Simulation summary

Calculations on N(CH3)3/Al3Ti(110) (Al-terminated) with rev-vdW-DF2 yield a shortest bond from adsorbate N to surface Al of 2.19 Å and a C-N bond length within the adsorbate of 1.48 Å.

Calculations on adsorbed SiN on Al/Co-terminated CoAl(110) with rev-vdW-DF2 yield a shortest bond from adsorbate N to surface Al of 1.82 Å, a shortest bond from adsorbate N to surface Co of 1.99 Å, a shortest bond from adsorbate Si to surface Co of 2.56 Å, a shortest bond from adsorbate Si to surface Al of 2.62 Å and a N-Si bond length within the adsorbate of 1.69 Å.